Calculated properties

monoclinic Ba₃ZnCdSb₄ [Cm] was studied in PET-OMat-S (machine-learned potential), where its compression modulus equals 30 GPa.
Within HSE06+D3(BJ), trigonal TiPt₂S₂Se₄ [P3m1] is found to have a compression modulus of 59 GPa.
Within r²SCAN, AlCoRhNi [Pmmm] (remark: doubtful) is found to have a compression modulus of 198 GPa.
MgPt2In [Pmm2] was studied in GGA-PBEsol, where its compression modulus equals 153 GPa.
orthorhombic TaIr [Pnma] was studied in PET-OMat-S (machine-learned potential), where its compression modulus equals 246 GPa.
trigonal MgRh₂O₆ [P3̄1m] was studied in GGA-PBEsol, where its compression modulus equals 127 GPa.
Within PET-OMat-S (machine-learned potential), Mg2ScAg [P4mm] is found to have a compression modulus of 52 GPa.
Within PET-OMAD-S (machine-learned potential), monoclinic Ba₂CaSiO [C2/m] is found to have a compression modulus of 42 GPa.
cubic Au₃VTe₄ [P4̄3m] was studied in r²SCAN, where its compression modulus equals 30 GPa.
Ba2VO4 [I4/mmm] was studied in HSE, where its compression modulus equals 99 GPa.
Within DFT-LDA, Ni2AuAg [Fm-3m] is found to have a compression modulus of 199 GPa.
tetragonal Zn₂SiTe₄ [I4̄2m] was studied in GGA-PBEsol, where its compression modulus equals 33 GPa.
Within GGA-PBEsol, Ta3Pt [Pm-3n] is found to have a compression modulus of 243 GPa.
LaHfPt2Ge2 [P-3m1] was studied in SevenNet-l3i5 (machine-learned potential), where its compression modulus equals 116 GPa.
Within PET-OMat-S (machine-learned potential), TaGaAl2 [I4/mmm] is found to have a compression modulus of 128 GPa.
Within GGA-PBEsol, monoclinic In₄BAs₃Sb₂ [Cm] is found to have a compression modulus of 57 GPa.
Within PET-OMat-S (machine-learned potential), hexagonal V₆Ge₂P [P6̄2m] is found to have a compression modulus of 173 GPa.
tetragonal LaRuSn₃ [I4mm] was studied in GGA-PBEsol, where its compression modulus equals 87 GPa.
orthorhombic NbMo₂C₂N [Amm2] was studied in GGA-PBEsol, where its compression modulus equals 357 GPa.
InAl4N5 [R3m] was studied in PET-OMat-S (machine-learned potential), where its compression modulus equals 172 GPa.
Within PET-MAD-S 1.6 (machine-learned potential), trigonal Zn₆SSe₄Te [P3m1] is found to have a compression modulus of 60 GPa.
Within PET-OMAD-S (machine-learned potential), orthorhombic BeCd₄SSe₄ [Imm2] is found to have a compression modulus of 57 GPa.
Within GGA-PBEsol, Ti5TaAu2 [P-4m2] is found to have a compression modulus of 165 GPa.
tetragonal Mn₄Co₃Ni [P4/mmm] was studied in GGA-PBEsol, where its compression modulus equals 205 GPa.
Within GGA-PBEsol, tetragonal LiCuSc₂Te₄ [I4̄2m] is found to have a compression modulus of 36 GPa.
Au4Ca4BiSb3 [P-43m] was studied in PET-MAD-S 1.6 (machine-learned potential), where its compression modulus equals 57 GPa.
orthorhombic Mn₃FeNi₂Al₆ [Cmmm] was studied in MACE-MPA-0 (machine-learned potential), where its compression modulus equals 126 GPa.
tetragonal Ni₃InAl₂ [P4/mmm] was studied in GGA-PBEsol, where its compression modulus equals 158 GPa.
Be2Hg2Zn3Te7 [R3m] was studied in PET-OMat-S (machine-learned potential), where its compression modulus equals 42 GPa.
Within MACE-MPA-0 (machine-learned potential), orthorhombic ScNi₅ [Cmmm] is found to have a compression modulus of 152 GPa.
Within GGA-PBEsol, rhombohedral KLaIn₂I₆ [R3] is found to have a compression modulus of 11 GPa.
Within GGA-PBEsol, Sc6Bi2SbS3 [C2/m] is found to have a compression modulus of 85 GPa.